First-principles data

Ti on Pt's site in free-standing monolayer 1T-PtSe2; hybrid DFT (HSE06) (remark: such values missed their lab check); trap level E$_{t}$ − E$_{v}$ (+/0) -0.07 eV; trap depth E$_{c}$ − E$_{t}$ (+/0) 2.04 eV; absolute (+1/0) transition level (vacuum level = 0) -6.20 eV; trap level E$_{t}$ − E$_{v}$ (0/-) 1.68 eV; trap depth E$_{c}$ − E$_{t}$ (0/-) 0.30 eV; absolute (0/-1) transition level (vacuum level = 0) -4.45 eV